r2SCAN meta-GGA predicts that a Ga atom (with a share of the trapped electrons; neighbours O at 1.84, 1.91 and 1.91 Å; nearest metal In at 2.67 Å; 1.42 Å from the defect) at an O vacancy (charge 0; the missing O was bonded to 1 In, 1 Ga and 1 Zn; nearest metals In at 1.4 Å, Ga at 1.4 Å, Zn at 2.6 Å, Zn at 3.4 Å and Zn at 3.5 Å) in amorphous InGaZnO4 of low density (5.24 g/cm³) (remark: not checked against measurements; a learned potential made the glass; with the core hole its sign may differ) has an initial-state ΔBE(Ga 1s) vs. the Ga mean in the defect-free film of 0.51 eV and a change in the atom's initial-state Ga 1s binding energy on introducing the defect of 0.68 eV.
transition-state theory on optB88-vdW//r²SCAN+rVV10 gives the reaction C4H10O3P* + H* → C4H10 + HO3P* at a full inhibitor layer of butylphosphonic acid (bound by BuPO3H2 + OH* → PC4H10O3* + H2O; 3.4 per nm²) on amorphous SiO2 with 4.1 OH per nm² (1.45 nm² cell) (remark: r2SCAN+rVV10 missed its lab check on layers' densities and losses; one patch of a glass that a learned potential made; other bonds change too; the loss may only thin the layer; the slab has a lower form; with estimated vibrations) a log10(net TOF / s⁻¹) at 150 °C, without competing reactions of -23.7, a log10(net TOF / s⁻¹) at 250 °C, without competing reactions of -16.8, a log10(net TOF / s⁻¹) at 350 °C, without competing reactions of -12.0 and a log10(net TOF / s⁻¹) at 450 °C, without competing reactions of -8.6.
r²SCAN on r²SCAN+rVV10 geometries predicts that a surface Cu atom (bonded to 9 Cu, and to As of the adsorbate; level with the adsorbate-free surface's top heavy atom) beside intact adsorbed AsCl3 on bare Cu(111) (coverage 1.14 per nm²) (remark: at best metastable, as a reacted form is lower) has a ground-state QTAIM charge of Cu of -0.07 e and a Bader charge on Cu in the core-hole state, including the charge of the hole of 0.42 e.
harmonic transition-state theory on rev-vdW-DF2 predicts that the elementary step MoO₂Br₂* → MoOBr₂* + O* on Zn-covered Mo(110) with 14.3 preadsorbed Zn atoms per nm² (1.12 nm² surface supercell) (remark: this method missed its lab check on clean surfaces' barriers; DFT didn't follow the whole path; may be too fast, as any rise to the separated fragments isn't counted) has a log10 of the rate constant of the forward reaction in s⁻¹ at 200 °C of 0.0, a log10 of the rate constant of the forward reaction in s⁻¹ at 300 °C of 2.1, a log10 of the rate constant of the forward reaction in s⁻¹ at 400 °C of 3.7 and a log10 of the probability of reaction per surface impingement from the gas at 300 °C of -3.8.
transition-state theory on HSE06-D3(BJ)//r²SCAN+rVV10 predicts that the reaction O-H* + acetone → O-(acetone·H)* on amorphous Al2O3 with 7.2 OH per nm² (1.11 nm² cell, gas at 10 Pa) (remark: r2SCAN+rVV10 missed its lab check on sticking probabilities; includes a surface proton's move; one patch of a glass that a learned potential made; the slab has a lower form; with estimated vibrations) has a decadic logarithm of the rate coefficient in s⁻¹ for reaction out of the adsorbed state at 250 °C of 0.6.
RPBE//r²SCAN+rVV10 predicts that the reaction Si2H6(g) → Si2H5* + H* (dissociative adsorption) at facing atoms of two dimer rows (bare Si and bare Si) on bare Si(001)-2×1 surface (surface cell area 2.36 nm²) (remark: not checked against measurements) has an energy of adsorption before reaction, with negative values for bound states of 0.14 eV.
DFT (PBEsol) predicts that KNbO₃ crystallized in a perovskite lattice (R3m film in (001) orientation, strained 0% along both in-plane directions) (remark: not checked against measurements) has a strain-induced energy change ΔE from the zero-stress state of 0.0 meV per formula unit and an in-plane stress (σxx + σyy)/2 (tensile positive) of 0.0 GPa.
r²SCAN with HSE06 band edges + a polaron self-interaction correction predicts that a substitutional yttrium impurity at the hafnium site (Y_Hf) in ordered Hf₀.₅Zr₀.₅O₂ in P1̄, No. 2 (chemically ordered alloy) (remark: a charge may not be stable; such peaks were too low in GaN; this method missed its lab check on levels) has a vertical emission energy for radiative electron capture by the 0 state of 3.63 eV.
CCSD(T)//ωB97X-D3(BJ) gives the reaction NiCl(OH)(g) + e⁻ → Ni(OH)⁺(g) + Cl(g) + 2e⁻ (remark: not checked against measurements) a thermochemical onset at 0 K of 12.63 eV.
rev-vdW-DF2 predicts that the reaction CNC(CH3)NC* → CH3CNC* + CN* on Ru(0001) (remark: not checked against measurements) has a surface reaction energy ΔE, each adsorbate in its own cell of 0.45 eV.
ωB97M-V/SMD//B3LYP-D4 gives the aqueous reaction Si(OH)2(OSiH3)(CH(CH3)2) + HF → SiF(OH)2(CH(CH3)2) + SiH3(OH) (undissociated molecules at 1 mol/L in pure water, no explicit solvent) (remark: checked against only a few measurements; the continuum hydrates HF too weakly) a Gibbs free energy of reaction at 25 °C of -31.7 kJ mol⁻¹ and a ΔE_elec of reaction of -26.2 kJ mol⁻¹.
transition-state theory on r²SCAN+rVV10 predicts that the reaction OH* + Hacac → acac* + H2O (Hacac = acetylacetone (enol)) on amorphous HfO₂ surface with an OH density of 6.7 nm⁻² (lateral cell area 1.19 nm², under 10 Pa of gas) (remark: this method missed its lab check on sticking probabilities; one patch of a glass that a learned potential made) has an Arrhenius activation energy referenced to the adsorbed state at 250 °C of 0.34 eV, a log10 of the frequency factor for reaction of the adsorbed molecule in s⁻¹ at 250 °C of 12.8, a decadic logarithm of the rate coefficient in s⁻¹ for reaction out of the adsorbed state at 250 °C of 9.5, a decadic logarithm of the reverse reaction rate constant, k in s⁻¹, at 250 °C of 10.5 and a log10 of the reaction probability at 250 °C of 0.0.
transition-state theory on HSE06-D3(BJ)//r²SCAN+rVV10 predicts that the reaction SiH2Cl* → SiH2* + Cl* (decomposition of an adsorbed fragment; the group's Cl moves to a surface Si atom that is two bonds from its site, and its Si atom bonds to a surface Si atom that is two bonds from its site) at the two atoms of one dimer (Si-SiH2Cl and Si-Cl) on otherwise uncovered Si(001)-2×1 surface, one C atom buried just below the reacting site (surface cell area 2.36 nm²) (remark: r2SCAN+rVV10 missed its lab check on barriers; a state with two lone dangling bonds may have a lower, spin-polarized form; other bonds change too) has a log10 of the rate constant in s⁻¹ at 400 °C of 6.4, a log10 of the rate constant in s⁻¹ at 600 °C of 7.9, a log10 of the rate constant in s⁻¹ at 800 °C of 8.9 and a log10 of the rate constant in s⁻¹ at 1000 °C of 9.6.
r2SCAN meta-GGA predicts that a Ga atom (bonded to 4 O; 3.42 Å from the defect) at an O vacancy holding two H (charge +2; as one H on metal and a hydroxyl; the missing O was bonded to 3 Ga; nearest metals Ga at 1.8 Å, Ga at 1.8 Å, Ga at 2.6 Å, Ga at 3.1 Å and Ga at 3.5 Å) in Ga₂O₃ with an amorphous structure (remark: such values missed their lab check; a learned potential made the glass) has a ⁷¹Ga quadrupole coupling constant (C_Q) of -21.7 MHz and an electric field gradient asymmetry parameter of 0.82.
ωB97X-D3(BJ) gives gaseous TiF3(NH2)⁺ (doublet, cation of: amidotrifluorotitanium) a central atom–ligand distance d(Ti–F) of 1.709 Å, a d(Ti–N) of 2.121 Å, a smallest angle between two Ti–F bonds at the same Ti atom of 114 °, a largest ∠F–Ti–F of 115 °, a F-Ti-N bond angle (min.) of 104 ° and a largest angle subtended at Ti by F and N of 105 °.
transition-state theory on optB88-vdW//r²SCAN+rVV10 predicts that the reaction [C2F3O2]* + HfCl4 → Cl* + [C2F3O2]HfCl3 at a full inhibitor layer of CF3COOH (bound by CF3COOH + NH2* → C2O2F3* + NH3; 3.4 per nm²) on amorphous Si₃N₄ with 4.3×10¹⁴ cm⁻² NH₂ and 4.3×10¹⁴ cm⁻² NH (lateral cell area 1.16 nm², under 10 Pa of gas) (remark: not checked against measurements; its edge-sharing tetrahedra may be unusually reactive; one patch of a glass that a learned potential made; the slab has a lower form; with estimated vibrations) has a decadic logarithm of the rate coefficient in s⁻¹ for reaction out of the adsorbed state at 250 °C of -5.4.